Simulation summary

LDA gives a neutral missing Se atom (v_Se) (site 3 of 3) in monoclinic Mo4SSe3Te4 (Pm) (pure-element reservoirs, 24-atom supercell) a ΔE_f of 3.46 eV.
GGA-PBE predicts that W at the Ta position (W_Ta) (site 2 of 2) in monoclinic zirconium tantalum carbide ZrTa2C3 (C2/m) (dopant: W, 12.5%) has a mean density of states in a window of roughly ±0.4 eV centred on E_F of 0.316 states/eV per atom.